Computed values

## isolated Ga⁰–Pb⁰ atom pair, pair energy minus the sum of the isolated-atom energies, lowest state found
scalar-relativistic r²SCAN results
remark: not checked against measurements; lacks spin-orbit coupling, which matters here
interaction energy (1.1 Å apart): 133.7 eV
interaction energy (1.2 Å apart): 84.31 eV
interaction energy (1.3 Å apart): 53.67 eV
interaction energy (1.4 Å apart): 34.31 eV
interaction energy (1.5 Å apart): 21.86 eV
interaction energy (1.6 Å apart): 13.75 eV

## anatase TiO$_{2}$ (space group #141), vanadium at the Ti position, charge +1, atom: Ti with 6 O at 1.91 to 2.09 Å, 3.0 Å from the defect
r²SCAN ΔSCF results
remark: such values missed their lab check, which had only other elements
core-level Ti 2p binding-energy shift (relative to the perfect crystal): 0.09 eV
initial-state part of the Ti 2p shift (relative to the perfect crystal): 0.12 eV
final-state (screening) part of the Ti 2p shift (relative to the perfect crystal): -0.03 eV

## amorphous InGaZnO$_{4}$ (a-InGaZnO$_{4}$), O atom (bonded to 2 In and 1 Zn; 3.70 Å from the defect) at an O vacancy holding one H (charge +1; as H on metal; the missing O was bonded to 3 In; nearest metals In at 2.0 Å, In at 2.1 Å, In at 2.3 Å, Zn at 3.1 Å and In at 3.1 Å)
DFT-r2SCAN results
remark: not checked against measurements; a learned potential made the glass; without the cell's charged background, about 0.2 eV higher per unit of positive charge; with the core hole its sign may differ
initial-state O 1s binding-energy shift (relative to its element's mean in the defect-free film): -0.49 eV
initial-state O 1s binding-energy shift (relative to the same atom without the defect): 0.01 eV

## monoclinic HfO$_{2}$ (space group #14), La at the Hf position (La$_{\mathrm{Hf}}$), spin state with total moment 1 μB for defect charge 0 and 0 μB for defect charge -1
DFT-r2SCAN results
mass-weighted displacement ΔQ between the charge states (0/-1): 3.23 amu^½ Å
largest displacement of an atom between the charge states (0/-1): 0.20 Å